DFT results

According to DFT-HSE06, TiPtRu2 (P4/mmm) has a heat of formation of -0.57 eV/atom.

At the DFT-PBEsol level, CaYIrRh<sub>3</sub> (R3m) shows a heat of formation of -0.58 eV/atom.

According to PET-OMat-S (machine-learned potential), V<sub>4</sub>WFe (Cmmm) has a heat of formation of -0.09 eV/atom.

According to DFT-HSE06, BaCdH<sub>2</sub>O<sub>2</sub>At<sub>2</sub> (Cm) has a heat of formation of -1.52 eV/atom.

At the DFT-r2SCAN level, MgHg4SeTe4 (Imm2) shows a heat of formation of -0.40 eV/atom.

According to DFT-r2SCAN, ZrTiTa2Si2 (P4mm) has a heat of formation of -0.64 eV/atom.

At the WC level, ordered PbS<sub>0.6</sub>Se<sub>0.4</sub> (R-3m) shows a heat of formation of -0.66 eV/atom.

At the DFT-PBEsol level, YZrSn<sub>4</sub> (F-43m) shows a heat of formation of -0.05 eV/atom.

According to rev-vdW-DF2, LuB2C2 (I4/mcm) has a heat of formation of -0.45 eV/atom.

According to OFR2, BaSrZrNbO<sub>6</sub> (F-43m) (remark: doubtful: it includes the strain energy of another functional's geometry) has a heat of formation of -3.18 eV/atom.

At the DFT-HSE06 level, ZnGe<sub>2</sub> (Fm-3m) shows a heat of formation of 0.32 eV/atom.

According to optB86b-vdW, CaZnBi (I4/mmm) has a heat of formation of -0.43 eV/atom.